{"compound": "Ti4Co5Ag", "space_group": "P4/mmm", "method": "SevenNet-l3i5 (machine-learned potential)", "elastic constant C44 [GPa]": 46.04, "Poisson's ratio (Hill average)": 0.367, "longitudinal speed of sound in a polycrystal [km/s]": 5.367, "transverse speed of sound in a polycrystal [km/s]": 2.457, "elastic Debye temperature [K]": 348.0}
{"compound": "MnFe3Ni", "space_group": "I4mm", "method": "MEAM (force field)", "elastic constant C44 [GPa]": 103.5, "Poisson's ratio (Hill average)": 0.333, "longitudinal speed of sound in a polycrystal [km/s]": 5.506, "transverse speed of sound in a polycrystal [km/s]": 2.758, "elastic Debye temperature [K]": 404.7}